Simulation summary

| compound | symmetry | theory | average plasma frequency [eV] |
|---|---|---|---|
| Ni13Si3 | Im-3m | r²SCAN, from the Fermi surface | 3.34 |
| Be2 Mo1 | No. 227 | r²SCAN, from the Fermi surface | 3.35 |